Simulation summary

Q: What does r2SCAN give for tetragonal RuTa$_{4}$ (100) in I4/m (7.2 Å film)?
A: The D(E) averaged from about 0.2 eV below to about 0.2 eV above E$_{F}$ is 0.778 states/eV per atom.

Task: estimate the PBEsol result for trigonal NiPd$_{2}$Sb$_{6}$ in P$\bar{3}$1m.
Answer: D(E) averaged from about 0.2 eV below to about 0.2 eV above E$_{F}$ 0.397 states/eV per atom

Task: estimate the PBEsol result for the (010) surface of BaAg2AlSe4 in I222 (10.7 Å film).
Answer: D(E) averaged from about 0.2 eV below to about 0.2 eV above E$_{F}$ 0.416 states/eV per atom

Task: estimate the r2SCAN+D4 result for rhombohedral Ag$_{3}$Cu$_{2}$ in R$\bar{3}$m.
Answer: D(E) averaged from about 0.2 eV below to about 0.2 eV above E$_{F}$ 0.264 states/eV per atom

Q: What does PBEsol give for orthorhombic Cu$_{5}$Pt$_{6}$Sb (001) in Immm (17.8 Å film)?
A: The D(E) averaged from about 0.2 eV below to about 0.2 eV above E$_{F}$ is 0.474 states/eV per atom.

Q: What does PBEsol give for orthorhombic Ca$_{2}$IrSr (001) in Cmcm (18.4 Å film)?
A: The D(E) averaged from about 0.2 eV below to about 0.2 eV above E$_{F}$ is 0.488 states/eV per atom.

Task: estimate the r2SCAN result for trigonal GaIrO$_{6}$Sr (11$\bar{2}$0) in P312 (7.7 Å film).
Answer: D(E) averaged from about 0.2 eV below to about 0.2 eV above E$_{F}$ 0.405 states/eV per atom

Q: What does HSE06 give for monoclinic La$_{2}$Rh$_{2}$Zn in C2/c?
A: The D(E) averaged from about 0.2 eV below to about 0.2 eV above E$_{F}$ is 0.428 states/eV per atom.

Q: What does HSE06 give for hexagonal B$_{4}$HfTa (11$\bar{2}$0) in P6/mmm (4.7 Å film)?
A: The D(E) averaged from about 0.2 eV below to about 0.2 eV above E$_{F}$ is 0.310 states/eV per atom.

Task: estimate the LDA result for orthorhombic Al$_{6}$CoGa$_{2}$ (001) in Immm (6.2 Å film).
Answer: D(E) averaged from about 0.2 eV below to about 0.2 eV above E$_{F}$ 0.424 states/eV per atom

Task: estimate the r2SCAN result for a (110)-oriented film of Ni$_{3}$Sr$_{2}$ (about 9 Å thick, with Ca for the outermost Sr).
Answer: D(E) averaged from about 0.2 eV below to about 0.2 eV above E$_{F}$ 0.886 states/eV per atom

Q: What does HSE12s give for tetragonal C$_{5}$HfTa$_{3}$W in I4mm?
A: The D(E) averaged from about 0.2 eV below to about 0.2 eV above E$_{F}$ is 0.275 states/eV per atom.

Task: estimate the LDA result for monoclinic In$_{2}$Te (001) in C2/m (12.4 Å film).
Answer: D(E) averaged from about 0.2 eV below to about 0.2 eV above E$_{F}$ 0.257 states/eV per atom

Task: estimate the vdW-DF2 result for a (001) film of MoCo2 (about 8 Å thick ({0001} on the underlying hexagonal axes), with Ru for the outermost Co).
Answer: D(E) averaged from about 0.2 eV below to about 0.2 eV above E$_{F}$ 1.071 states/eV per atom

Q: What does rev-vdW-DF2 give for the (100) surface of TiV2N in P4/nmm (9.0 Å film)?
A: The D(E) averaged from about 0.2 eV below to about 0.2 eV above E$_{F}$ is 0.967 states/eV per atom.

Q: What does r2SCAN+SOC give for tetragonal La$_{4}$Sc (110) in I4/mmm (5.1 Å film)?
A: The D(E) averaged from about 0.2 eV below to about 0.2 eV above E$_{F}$ is 2.062 states/eV per atom.

Task: estimate the MS0 result for tetragonal Hf$_{3}$Se$_{2}$ in I4/mmm.
Answer: D(E) averaged from about 0.2 eV below to about 0.2 eV above E$_{F}$ 0.303 states/eV per atom

Task: estimate the PBEsol result for tetragonal AgIn$_{8}$ (101) in I4/mmm (8.2 Å film) (remark: doubtful).
Answer: D(E) averaged from about 0.2 eV below to about 0.2 eV above E$_{F}$ 0.342 states/eV per atom

Q: What does r2SCAN+SOC give for tetragonal Al$_{2}$AuCaPt in P4/nmm?
A: The D(E) averaged from about 0.2 eV below to about 0.2 eV above E$_{F}$ is 0.482 states/eV per atom.

Q: What does LDA give for tetragonal Ni$_{2}$PtRu (110) in P4/mmm (5.6 Å film) (remark: doubtful)?
A: The D(E) averaged from about 0.2 eV below to about 0.2 eV above E$_{F}$ is 1.558 states/eV per atom.

Task: estimate the PBEsol result for tetragonal AlPd$_{8}$ (001) in I4/mmm (3.9 Å film).
Answer: D(E) averaged from about 0.2 eV below to about 0.2 eV above E$_{F}$ 1.394 states/eV per atom

Q: What does PBEsol give for tetragonal AuFe$_{2}$Zr$_{3}$ (101) in P4/mmm (8.9 Å film)?
A: The D(E) averaged from about 0.2 eV below to about 0.2 eV above E$_{F}$ is 1.073 states/eV per atom.

Q: What does BEEF-vdW give for tetragonal Au$_{4}$HfPd$_{4}$ in I4/mmm?
A: The D(E) averaged from about 0.2 eV below to about 0.2 eV above E$_{F}$ is 0.224 states/eV per atom.

Q: What does HISS give for TaSeTe in P3m1?
A: The D(E) averaged from about 0.2 eV below to about 0.2 eV above E$_{F}$ is 0.500 states/eV per atom and the mean Fermi velocity ⟨v$_{F}$⟩ is 5.839 10⁵ m/s.